Simulation summary

1. Ti4ZnRh (#129), uniaxial strain ε = -0.75% along [110]: r2SCAN meta-GGA mean transverse strain 0.274 %
2. ordered Ga0.875Al0.125Te0.375Se0.625 (#156), -0.75% equibiaxial strain in (0001): r²SCAN+D3(BJ) hole mass (harmonic mean over directions) 0.350 m_e, energy relative to the unstrained cell 1.109 meV/atom, mean in-plane stress, positive in tension -0.840 GPa